Simulation summary

With DFT-r2SCAN, we obtain for Dy4Ga12Ni in Im-3m a volume-normalised absorption cross-section of a small spherical particle in water over 400–700 nm of 10 μm²/μm³ and a volume-normalised absorption cross-section of a small spherical particle in water over 700–1350 nm of 3.5 μm²/μm³.
With DFT-r2SCAN, we obtain for AsHgPd5 in P4/mmm an interband contribution to ε2 at 0.5 eV of 23, an interband contribution to ε2 at 0.75 eV of 37, an interband contribution to ε2 at 1 eV of 36, an interband contribution to ε2 at 1.25 eV of 32, an interband contribution to ε2 at 1.5 eV of 28 and an interband contribution to ε2 at 2 eV of 22.
Calculations on BiCu2O2S2Y in P4mm with r2SCAN shifted to the HSE06 gap yield a long-wavelength index of refraction of 2.77, an ε∞ of 7.68, a real refractive index (589 nm) of 3.05, an optical birefringence (λ → ∞) of 0.073, a birefringence at 589 nm of 0.079 and a threshold energy for direct absorption of 1 per micrometer of 1.85 eV.
With DFT-r2SCAN, we obtain for PdPt4Y in P-6m2 a heat of formation of -0.72 eV/atom.